{"formula": "Sr3Zn", "sg": "P4/mmm", "case": "+3% biaxial strain in the (001) plane, other dimensions held", "xc": "r2SCAN", "mean nearest-neighbour (NN) spacing [Å]": 3.621, "minimum first-shell distance around Zn [Å]": 3.454, "maximum distance from Zn to its first-shell neighbors [Å]": 3.454}
{"formula": "ZnCdTe2 (zinc cadmium telluride)", "sg": "P-4m2, tetragonal", "case": "uniaxial strain ∥ [110]: +1.5%", "xc": "r2SCAN", "directionally averaged hole effective mass (harmonic mean) [m_0]": 0.232, "ΔE vs. the undeformed cell [meV per atom]": 0.737, "uniaxial stress (+ tensile, − compressive) [GPa]": 0.491}
{"formula": "Ga4As3Bi", "sg": "P-43m, cubic", "xc": "MACE-MPA-0 (machine-learned potential)", "average volume per atom [Å^3/atom]": 26}
{"formula": "ZrS2O6", "sg": "P-3m1", "xc": "LDA", "directionally averaged hole effective mass (harmonic mean) [m_0]": 1.566}